[rev-vdW-DF2] hfac adsorbed on Ir(211), hfac: hexafluoroacetylacetonate: net charge of the adsorbed species by Bader analysis = -0.77 e, change in work function due to adsorption of one adsorbate per 1.82 nm² = 0.15 eV, highest adsorbate normal-mode frequency (harmonic approximation) = 3005 cm-1
[rev-vdW-DF2] Mo((CH3)3CN)2 adsorbed on Mo(111): net charge of the adsorbed species by Bader analysis = -1.34 e, change in work function due to adsorption of one adsorbate per 1.55 nm² = -0.82 eV, highest adsorbate normal-mode frequency (harmonic approximation) = 3024 cm-1